Computed values

RP-structured Sr₃Zr₂O₇ ((001) film at +2% biaxial strain, space group Cmc21) was studied in r2SCAN+rVV10 (remark: not checked against measurements), where its normalised weight w_O at the valence band edge equals 0.95, its proportion of the conduction band edge derived from zirconium states equals 0.84, its proportion of the conduction band edge derived from strontium states equals 0.10 and its proportion of the conduction band edge derived from oxygen states equals 0.05.
perovskite-phase SrTiO₃ with Ca occupying 4 of the Sr sites in 8 formula units (one quasi-random cell, (001) film at +3% biaxial strain, space group Pm) was studied in r2SCAN+rVV10 (remark: not checked against measurements; for one orientation of the dopants), where its normalised weight w_O at the valence band edge equals 0.98, its proportion of the conduction band edge derived from titanium states equals 0.90 and its proportion of the conduction band edge derived from oxygen states equals 0.08.
Within r2SCAN+rVV10, TiO₂ in the rutile structure ((001) thin film, in-plane strain 50% of that for lattice matching to WO₂, film space group I-4) (remark: not checked against measurements) is found to have a normalised weight w_O at the valence band edge of 0.94, a normalised weight w_Ti at the valence band edge of 0.06 and a proportion of the conduction band edge derived from titanium states of 0.96.
BaSnO₃ with the perovskite structure ((001) film at 0% biaxial strain, space group Pm-3m) was studied in r2SCAN+rVV10 (remark: not checked against measurements), where its normalised weight w_O at the valence band edge equals 0.99, its proportion of the conduction band edge derived from tin states equals 0.70 and its proportion of the conduction band edge derived from oxygen states equals 0.29.
TiO₂ in the anatase structure ((001) thin film, in-plane strain 50% of that for lattice matching to SrVO₃, film space group I41/amd) was studied in r2SCAN+rVV10 (remark: not checked against measurements), where its normalised weight w_O at the valence band edge equals 0.97 and its proportion of the conduction band edge derived from titanium states equals 0.98.
perovskite SrTiO3 with 1 Ba for Sr in 4 formula units ((001) film at -2% biaxial strain, space group Cmm2) was studied in r2SCAN+rVV10 (remark: not checked against measurements; for one orientation of the dopants; its symmetry isn't settled), where its normalised weight w_O at the valence band edge equals 0.99 and its proportion of the conduction band edge derived from titanium states equals 0.95.
Within r2SCAN+rVV10, a perovskite cell of 8 SrTiO₃ units with co-substitution of 2 Sr by La and 2 Ti by Sc (one quasi-random cell, stress-free, space group Cc) (remark: not checked against measurements) is found to have a normalised weight w_O at the valence band edge of 0.93, a proportion of the conduction band edge derived from titanium states of 0.91 and a proportion of the conduction band edge derived from oxygen states of 0.07.
Within r2SCAN+rVV10, rutile-structured TiO₂ with Ti-site Zr substitution (1 in 16 f.u.) (stress-free, space group Fmmm) (remark: not checked against measurements; its symmetry isn't settled) is found to have a normalised weight w_O at the valence band edge of 0.97 and a proportion of the conduction band edge derived from titanium states of 0.96.
rock-salt MgO with 4 Be for Mg in 16 formula units (one quasi-random cell, (111) film at 0% biaxial strain, space group P1) was studied in r2SCAN+rVV10 (remark: not checked against measurements; for one orientation of the dopants), where its normalised weight w_O at the valence band edge equals 0.97, its proportion of the conduction band edge derived from oxygen states equals 0.51, its proportion of the conduction band edge derived from magnesium states equals 0.33 and its proportion of the conduction band edge derived from beryllium states equals 0.16.
Within r2SCAN+rVV10, perovskite-phase SrHfO₃ with Ca occupying 4 of the Sr sites in 8 formula units (one quasi-random cell, stress-free, space group Pm) (remark: not checked against measurements) is found to have a normalised weight w_O at the valence band edge of 0.93, a normalised weight w_Hf at the valence band edge of 0.05, a proportion of the conduction band edge derived from hafnium states of 0.83, a proportion of the conduction band edge derived from oxygen states of 0.07 and a proportion of the conduction band edge derived from strontium states of 0.06.
anatase TiO2 with 1 Be for Ti and 2 interstitial H in 16 formula units (lowest arrangement found, stress-free, space group P1) was studied in r2SCAN+rVV10 (remark: not checked against measurements), where its normalised weight w_O at the valence band edge equals 0.96 and its proportion of the conduction band edge derived from titanium states equals 0.97.
Within r2SCAN+rVV10, anatase TiO₂ co-doped with 2 Sc and 1 Mo on Ti sites per 16 formula units (space group P-4m2, lowest-energy configuration sampled, fully relaxed at zero pressure) (remark: not checked against measurements) is found to have a normalised weight w_O at the valence band edge of 0.97, a proportion of the conduction band edge derived from titanium states of 0.84, a proportion of the conduction band edge derived from molybdenum states of 0.09 and a proportion of the conduction band edge derived from oxygen states of 0.05.
a perovskite BaTiO₃ supercell of 8 formula units with 1 O replaced by N and another 1 by F (most stable of the configurations tested, unstressed, monoclinic Cm) was studied in r2SCAN+rVV10 (remark: not checked against measurements), where its normalised weight w_O at the valence band edge equals 0.61, its normalised weight w_N at the valence band edge equals 0.30, its normalised weight w_Ti at the valence band edge equals 0.05, its proportion of the conduction band edge derived from titanium states equals 0.93 and its proportion of the conduction band edge derived from oxygen states equals 0.05.
Within r2SCAN+rVV10, perovskite BaZrO3 ((001) film at -3% biaxial strain, space group I4/mcm) (remark: not checked against measurements) is found to have a normalised weight w_O at the valence band edge of 0.97, a proportion of the conduction band edge derived from zirconium states of 0.87, a proportion of the conduction band edge derived from barium states of 0.07 and a proportion of the conduction band edge derived from oxygen states of 0.06.
BaTiO₃ with the perovskite structure (R3m film in (111) orientation, strained -2% along both in-plane directions) was studied in r2SCAN+rVV10 (remark: not checked against measurements), where its normalised weight w_O at the valence band edge equals 0.99, its proportion of the conduction band edge derived from titanium states equals 0.90 and its proportion of the conduction band edge derived from oxygen states equals 0.08.
a TiO₂/SnO₂ superlattice (rutile phase, (001) stacking) (3 and 1 cation planes in turn, stress-free, space group Imma) was studied in r2SCAN+rVV10 (remark: not checked against measurements), where its normalised weight w_O at the valence band edge equals 0.99, its proportion of the conduction band edge derived from titanium states equals 0.82, its proportion of the conduction band edge derived from oxygen states equals 0.09 and its proportion of the conduction band edge derived from tin states equals 0.09.
Within r2SCAN+rVV10, perovskite-phase SrTiO₃ with Zr occupying 3 of the Ti sites in 8 formula units (single stress-free SQS cell, P1) (remark: not checked against measurements) is found to have a normalised weight w_O at the valence band edge of 0.97, a proportion of the conduction band edge derived from titanium states of 0.89 and a proportion of the conduction band edge derived from oxygen states of 0.08.
Within r2SCAN+rVV10, a (110)-stacked superlattice of perovskite-structured SrTiO₃ and CaZrO₃ (1 and 1 cation planes in turn, stress-free, space group Ccc2) (remark: not checked against measurements) is found to have a normalised weight w_O at the valence band edge of 0.95, a proportion of the conduction band edge derived from titanium states of 0.73 and a proportion of the conduction band edge derived from zirconium states of 0.19.
SrZrO₃ with the perovskite structure (P21/m film in (001) orientation, strained -1% along both in-plane directions) was studied in r2SCAN+rVV10 (remark: not checked against measurements), where its normalised weight w_O at the valence band edge equals 0.95, its proportion of the conduction band edge derived from zirconium states equals 0.84, its proportion of the conduction band edge derived from strontium states equals 0.09 and its proportion of the conduction band edge derived from oxygen states equals 0.07.
Ga-substituted BaTiO₃ perovskite (2 Ga replacing Ti, 1 O vacancy, 8-f.u. cell) (space group P4mm, lowest-energy configuration sampled, fully relaxed at zero pressure) was studied in r2SCAN+rVV10 (remark: not checked against measurements), where its normalised weight w_O at the valence band edge equals 0.99, its proportion of the conduction band edge derived from titanium states equals 0.87 and its proportion of the conduction band edge derived from oxygen states equals 0.12.
Within r2SCAN+rVV10, TiO₂:Y (rutile, 2 Y_Ti + 1 V_O in 8 f.u.) (IrO₂-clamped (110) epitaxial film, most stable arrangement identified, space group Cm) (remark: not checked against measurements; the rutile cell is partly reconstructed; for one orientation of the dopants) is found to have a normalised weight w_O at the valence band edge of 0.95, a proportion of the conduction band edge derived from titanium states of 0.93 and a proportion of the conduction band edge derived from oxygen states of 0.07.
TiO₂:La (rutile, 2 La_Ti + 1 V_O in 8 f.u.) (film orientation: (110), biaxial strain: 0%, space group: P1, configuration: lowest in energy found) was studied in r2SCAN+rVV10 (remark: not checked against measurements; the rutile cell is partly reconstructed; for one orientation of the dopants), where its normalised weight w_O at the valence band edge equals 0.96, its proportion of the conduction band edge derived from titanium states equals 0.89 and its proportion of the conduction band edge derived from oxygen states equals 0.10.
Within r2SCAN+rVV10, a (111)-stacked superlattice of perovskite-structured SrTiO₃ and CaZrO₃ (3 and 1 cation planes in turn, stress-free, space group R3) (remark: not checked against measurements) is found to have a normalised weight w_O at the valence band edge of 0.96, a proportion of the conduction band edge derived from titanium states of 0.85, a proportion of the conduction band edge derived from oxygen states of 0.06 and a proportion of the conduction band edge derived from zirconium states of 0.06.
a (101) superlattice of rutile TiO2 and GeO2 (2 and 1 cation planes in turn, stress-free, space group P21/c) was studied in r2SCAN+rVV10 (remark: not checked against measurements), where its normalised weight w_O at the valence band edge equals 0.99, its proportion of the conduction band edge derived from titanium states equals 0.84, its proportion of the conduction band edge derived from oxygen states equals 0.11 and its proportion of the conduction band edge derived from germanium states equals 0.05.